Simulation summary

BaPdPtSb2 [I4/mmm]
functional: r²SCAN+rVV10
Fermi-level DOS including spin-orbit effects: 0.36 per eV per atom

PtCuAuIn [I-4m2]
functional: DFT-r2SCAN
Fermi-level DOS including spin-orbit effects: 0.28 per eV per atom

Rb2ThPuTe4 [P2/m]
functional: r²SCAN+rVV10
Fermi-level DOS including spin-orbit effects: 0.60 per eV per atom

Tl3NpSn2S6 [C2/m]
functional: r²SCAN+rVV10
Fermi-level DOS including spin-orbit effects: 0.40 per eV per atom